When the TS3 structure on the aqueous-phase pathway for Ti–O scission of Ti(OH)3-OTi(OH)3 (a molecular model of TiO2) by the HF2⁻ anion (1 further explicit water, etchant at 1 mol/L, a path on which the metal first binds the new group; at this point: Ti-O breaks) is calculated with ωB97M-V/SMD//B3LYP-D4, the WBI of the Ti–O bond to the leaving group is 0.05, the IAO charge on the central Ti atom is 1.46 e and the q_IAO(leaving O) is -0.78 e.